CsLiMgS2 (space group I-4m2), neutral native Cs interstitial (Cs_i), 25-atom cell, from the pure elements / r2SCAN+D4 / E_form: 3.73 eV
Y3Sn7 (space group Cmmm), neutral Sn vacancy (site 3 of 4), 30-atom cell, Y-rich / PET-OMAD-S (machine-learned potential) / E_form: 0.17 eV
Pd15AuIn4 (space group P4/mmm), neutral In-on-Pd antisite (InPd) (site 1 of 6), 40-atom cell, from the pure elements / r²SCAN (remark: doubtful) / E_form: -1.56 eV
ordered Mg0.25Zn0.75S0.5Te0.5 (space group Pm), neutral Mg-on-Zn antisite (MgZn) (site 1 of 3), 32-atom cell, from the pure elements / r²SCAN / E_form: -0.98 eV